trigonal Bi8 Se7 (space group P-3m1) was studied in r2SCAN+rVV10, where its formation energy equals -0.34 eV per atom.